compound; symmetry; theory; result
Nb6Rb3SBr17; C2/c, no. 15; r²SCAN+rVV10; "effective mass of holes at an angle of 5° to [10−1] 0.72 m_0; effective mass of holes at an angle of 27° to [101] 2.9 m_0"
CrCm2O6; C2/c; DFT-r2SCAN; "b-axis hole effective mass 3.6 m_0; hole effective mass along [001] 3.9 m_0"
C16H15N3O4; P-1, no. 2; r²SCAN+rVV10; "effective mass of holes at an angle of 27° to [1−1−1] 12 m_0; effective mass of holes at an angle of 19° to [110] 13 m_0; effective mass of holes at an angle of 16° to [101] 41 m_0"
PuRhMnO6; C2/c, no. 15; r²SCAN+U; "hole effective mass mh* at 3° from [001] 1.7 m_0; hole effective mass at 3 degrees from the direction perpendicular to the bc plane 3.1 m_0; b-axis hole effective mass 4.3 m_0"
GeNF; Cmc21, no. 36; r²SCAN+rVV10; "hole effective mass along [001] 0.77 m_0; b-axis hole effective mass 4.6 m_0; hole eff. mass (a direction) 6.3 m_0"
K3RbCs4H8; R-3m, no. 166; r²SCAN+rVV10; "basal-plane hole effective mass 1.4 m_0; hole effective mass along [001] 0.72 m_0"
CsH2PO3; P21/c, no. 14; DFT-r2SCAN; "b-axis hole effective mass 31 m_0; effective mass of holes at an angle of 21° to [101] 36 m_0"
C10H9Cl2HgN3; P-1; r²SCAN+rVV10; "mh* (4° from a) 2.2 m_0; hole effective mass mh* at 21° from [001] 5.2 m_0; mh* normal to the ac plane 24 m_0"
C24H30S2Se4; P-1, no. 2; r²SCAN+rVV10; "effective mass of holes at an angle of 10° to [101] 0.92 m_0; effective mass of holes at an angle of 19° to [10−1] 1.8 m_0; hole mass mh at 6° off the b-axis 4.9 m_0"
Ga2Se2S; Imm2, no. 44; r²SCAN+rVV10; "hole eff. mass (a direction) 0.43 m_0; hole effective mass along [001] 2.1 m_0; b-axis hole effective mass 9.3 m_0"
Rh5Ca6O15; R32, no. 155; DFT-r2SCAN; "basal-plane hole effective mass 8.8 m_0; hole effective mass along [001] 3.8 m_0"
TiNa2KCl6; P1, no. 1; r²SCAN+U+rVV10; "effective mass of holes at an angle of 14° to [110] 8.7 m_0; effective mass of holes at an angle of 14° to [1−11] 13 m_0"
Li2Mn3O7; P-1; r²SCAN+U; "hole mass mh at 20° off the b-axis 6.1 m_0; mh* (11° from a) 12 m_0; effective hole mass along a direction tilted 10° from the normal to the a–b plane 45 m_0"
YSiSe3; P21/c, no. 14; DFT-r2SCAN; "effective hole mass along a direction tilted 7° from the normal to the a–b plane 0.47 m_0; mh* (7° from a) 1.5 m_0; b-axis hole effective mass 2.3 m_0"
TaCl4; C2/m, no. 12; r²SCAN+rVV10; b-axis hole effective mass 47 m_0
Sm3(BO3)S3; P-1; DFT-r2SCAN; "effective mass of holes at an angle of 20° to [101] 0.69 m_0; effective mass of holes at an angle of 31° to [10−1] 1.2 m_0; hole mass mh at 4° off the b-axis 2.0 m_0"